Simulation summary

## BaCeCuS4 [P21/m]
r2SCAN results
colour CIELAB (L*): 59
colour CIELAB (a*): 4
colour CIELAB (b*): 12
colour CIELAB (C*): 13

## Sc4FePt3 [P4/mmm]
r2SCAN results
colour CIELAB (L*): 78
colour CIELAB (a*): -1
colour CIELAB (b*): 17
colour CIELAB (C*): 17

## In2Pa2S5 [Cmce]
r2SCAN+rVV10 results
nearest neighbours (Pa–S): 2.70 Å
nearest neighbours (In–S): 3.13 Å

## C7H5CaNO5 [P21/c]
r2SCAN+rVV10 results
calculated band gap: 4.0 eV

## Eu2ZnP2 [Cmc21]
r2SCAN results
elastic constant (C11): 121 GPa
elastic constant (C12): 37.3 GPa
elastic constant (C13): 33.2 GPa
elastic constant (C22): 76.8 GPa
elastic constant (C23): 43.9 GPa
elastic constant (C33): 74.0 GPa

## Cs3Pb2PaS6 [C2/m]
r2SCAN+rVV10 results
distance to the next valence band: 0.53 eV

## Li2WSiN4 [I-4]
r2SCAN results
electron mass (in the ab plane): 1.1 m_e
electron mass (along c): 0.73 m_e

## Cr2Pd4Cu3 [C2/m]
r2SCAN results
states at the Fermi level: 0.45 per eV per atom

## MgCu4Al8 [I4/mmm]
r2SCAN results
elastic constant (C11): 180 GPa
elastic constant (C12): 80.7 GPa
elastic constant (C13): 61.6 GPa
elastic constant (C33): 200 GPa
elastic constant (C44): 53.8 GPa
elastic constant (C66): 65.0 GPa

## La6Sn3N2 [I4/mmm], 119Sn Mössbauer spectrum
r2SCAN results
mean isomer shift against CaSnO3 or SnO2: 1.87 mm/s

## SrAs [P-62m]
r2SCAN+rVV10 results
gap slope with pressure: 10.4 meV/GPa
calculated gap slope with log volume: -0.46 eV
calculated least direct gap slope with log volume: -1.15 eV
hydrostatic bulk modulus: 44.7 GPa

## tetragonal Y2Ge2O7
r2SCAN shifted to the HSE06 gap results
refractive index at 589 nm (across c): 1.84
refractive index at 589 nm (along c): 1.82
measured: refractive index 1.84

## Ra2ZnIrO6 [Fm-3m]
r2SCAN results
nearest neighbours (Ir–O): 1.95 Å
nearest neighbours (Zn–O): 2.15 Å
nearest neighbours (Ra–O): 2.91 Å

## Cs2InAs [Amm2]
r2SCAN+rVV10 results
distance to the next valence band: 0.75 eV

## C8H7CoN3OS2 [P-1]
r2SCAN+rVV10 results
hole mass (at 18° from [1−10]): 28 m_e
hole mass (at 14° from [110]): 49 m_e

## Tl2NpCl6 [P21/c]
r2SCAN+rVV10 results
nearest neighbours (Np–Cl): 2.60 Å
nearest neighbours (Tl–Cl): 3.21 Å

## Sr4NiFe3O12 [Im-3m]
r2SCAN+U results
field gradient's asymmetry (Fe): 0.00

## CsCmS2 [R-3m]
r2SCAN+rVV10 results
mean Bader basin volume (Cs): 35.8 Å³
mean Bader basin volume (Cm): 19.9 Å³
mean Bader basin volume (S): 31.9 Å³

## BaSr2MnSe4 [Cmcm]
r2SCAN+rVV10 results
electrons per atom (filled shells, Ba 5p): 6.0
band centre from the valence band top (filled shells, Ba 5p): -12.74 eV
electrons per atom (filled shells, Mn 3d): 5.4
band centre from the valence band top (filled shells, Mn 3d): -2.57 eV
electrons per atom (filled shells, Se 4p): 5.4
band centre from the valence band top (filled shells, Se 4p): -1.61 eV

## YRhPd2B [P4/mmm]
r2SCAN results
states at the Fermi level: 0.67 per eV per atom

## Ba2GeSe2S2 [P21/m]
r2SCAN+rVV10 results
elastic constant (C46): -1.9 GPa

## La3Rh2Pd2Sn4 [Immm]
r2SCAN results
electrons per atom (filled shells, Pd 4d): 9.3
band centre from the Fermi level (filled shells, Pd 4d): -3.07 eV
electrons per atom (filled shells, Sn 5s): 1.3
band centre from the Fermi level (filled shells, Sn 5s): -7.75 eV
electrons per atom (filled shells, Sn 5p): 2.8
band centre from the Fermi level (filled shells, Sn 5p): -2.57 eV

## Sr2NBr [R-3m]
r2SCAN+SOC results
valence spin splitting: 0.00 meV
valence spin splitting coefficient α: 0.00 eV Å
conduction spin splitting: 0.00 meV
conduction spin splitting coefficient α: 0.00 eV Å

## TaPtAl [I4mm]
r2SCAN results
quadrupole coupling size (Al): 3.51 MHz
highest NQR line (Al): 1.05 MHz